[r2SCAN meta-GGA] GaP (space group F-43m), interstitial H at the Ga core of the Lomer edge dislocation, Burgers vector 1/2⟨110⟩, line along ⟨110⟩, glide plane (001), core structure: 5/7 ring, one defect per 15.4 Å of line (remark: this method missed its lab check in Si; includes the potential of a charged line, which depends on the cell; the crystal between the cell's cores is strongly sheared): Eb to the dislocation (q = +1, Eb > 0 attractive) = 1.68 eV